First-principles data

Hf2Nb2VC5 [R-3m] by mBEEF => N(E) within ~0.4 eV of EF 0.311 states/eV per atom
Hf3ZrN2 (hafnium zirconium nitride) [C2/m], C substituting for N (next to 4 Hf and 2 Zr), sublattice concentration 1/12 by hybrid DFT (HSE06) => N(E) within ~0.4 eV of EF 0.505 states/eV per atom
Bi3Se4 (bismuth selenide) [R-3m], I substituting for Se (6-fold site), sublattice concentration 1/16 by r2SCAN+D3(BJ) => N(E) within ~0.4 eV of EF 0.411 states/eV per atom
AlB2-type TaB2 [P6/mmm], Ti substituting for Ta, sublattice concentration 1/8 by TM => N(E) within ~0.4 eV of EF 0.303 states/eV per atom
intermetallic Cu4Zn8Sn [C2/m] by DFT (PBEsol) => N(E) within ~0.4 eV of EF 0.294 states/eV per atom
Nb2MoSi2 (niobium molybdenum silicide) [P4/mbm], neutral C at an interstitial site, cell size N_atoms = 30 by DFT-LDA => N(E) within ~0.4 eV of EF 0.676 states/eV per atom
V4NiGaC2 [P-6m2] by DFT (PBEsol) => N(E) within ~0.4 eV of EF 0.620 states/eV per atom
Pt5AuZn2 [Pbam], neutral Au-on-Pt antisite (site 1 of 3), 32-atom cell by hybrid DFT (HSE06) => N(E) within ~0.4 eV of EF 0.559 states/eV per atom
intermetallic Pt9CuSn2 [P4/mmm], neutral vacant Sn site, cell size N_atoms = 24 by HISS => N(E) within ~0.4 eV of EF 0.576 states/eV per atom
AgCu2I4 [I-4], neutral Ag-on-Cu antisite (site 1 of 2), 35-atom cell by hybrid DFT (HSE06) => N(E) within ~0.4 eV of EF 0.610 states/eV per atom
Sc3Ru2In3 [P31m], neutral Ru-on-Sc antisite, 24-atom cell by DFT (PBEsol) => N(E) within ~0.4 eV of EF 0.733 states/eV per atom
intermetallic Ti3Sn [Pm-3m], Ga substituting for Ti, sublattice concentration 1/24 by DFT (r2SCAN) => N(E) within ~0.4 eV of EF 1.271 states/eV per atom
intermetallic PtCoCu2Al4 [I4/mmm] by DFT (r2SCAN) => N(E) within ~0.4 eV of EF 0.379 states/eV per atom, enthalpy of mixing ΔH_mix from the Im-3m end members PtCu3Al4 and PtCo3Al4 12.82 meV/atom
intermetallic Sr2Au4AgSn3 [P-4m2] by r2SCAN+SOC => N(E) within ~0.4 eV of EF 0.361 states/eV per atom
Sc5Si2Bi [Fmmm], neutral vacant Bi site, cell size N_atoms = 32 by DFT (PBEsol) => N(E) within ~0.4 eV of EF 1.264 states/eV per atom
Y3AlN (yttrium aluminum nitride) [Pm-3m], Sn substituting for Al, sublattice concentration 1/8 by DFT-LDA => N(E) within ~0.4 eV of EF 0.425 states/eV per atom
intermetallic FePd6Al [P4/mmm] by DFT (PBEsol) => N(E) within ~0.4 eV of EF 0.807 states/eV per atom, spin polarization ratio near the Fermi energy -12.19 %, maximum atom-resolved spin moment 3.267 μ_B
TiTa2NbC4 (titanium tantalum niobium carbide) [P4mm], Zr substituting for Ta (site 1 of 2), sublattice concentration 1/8 by optPBE-vdW => N(E) within ~0.4 eV of EF 0.324 states/eV per atom
La2Ir2Pt2P3 (lanthanum iridium platinum phosphide) [I-4m2], neutral vacant La site, cell size N_atoms = 36 by HSE12 => N(E) within ~0.4 eV of EF 0.184 states/eV per atom
SrPt3P (strontium platinum phosphide) [C2/m], Pd substituting for Pt (12-fold site), sublattice concentration 1/18 by DFT (PBEsol) => N(E) within ~0.4 eV of EF 0.395 states/eV per atom
Ru7IrSi8 (ruthenium iridium silicide) [Fmmm], neutral vacant Ru site (site 2 of 3), cell size N_atoms = 32 by hybrid DFT (HSE06) (remark: doubtful) => N(E) within ~0.4 eV of EF 0.129 states/eV per atom
WRuB4 (tungsten ruthenium boride) [P-6m2], Mo substituting for W, sublattice concentration 1/4 by DFT (PBEsol) => N(E) within ~0.4 eV of EF 0.305 states/eV per atom
intermetallic CaCu4In [F-43m] by rVV10 => N(E) within ~0.4 eV of EF 0.421 states/eV per atom
intermetallic Mg2La3In [C2/m] by SCAN+rVV10 => N(E) within ~0.4 eV of EF 0.923 states/eV per atom